DFT results

According to r2SCAN on PBEsol geometries, randomly placed Ni atoms on Si sites in Ni$_{2}$Si (Pnma) (36% of Si sites or 12.0 defects per 100 total sites, initial magnetic moments parallel) (remark: a cell changed shape, which a film might not allow; this functional tends to overestimate metals' moments) has a site-averaged absolute magnetic moment of 0.15 μB and a maximum absolute atomic magnetic moment of 0.66 μB.

At the r2SCAN on PBEsol geometries level, randomly placed Co atoms on Ru sites in Ru (P6$_{3}$/mmc) (12.0 defects per 100 lattice sites, initialized ferromagnetically) (remark: this functional tends to overestimate metals' moments) shows a site-averaged absolute magnetic moment of 0.21 μB and a maximum absolute atomic magnetic moment of 1.67 μB.

At the LDA on PBEsol geometries level, the amorphous phase of Co$_{35}$Ta$_{65}$ (melt-quench structure, spins initialised parallel) (remark: a learned potential made the glass) shows a mean on-site moment magnitude of 0.00 μB and a maximum atomic magnetic moment magnitude of 0.00 μB.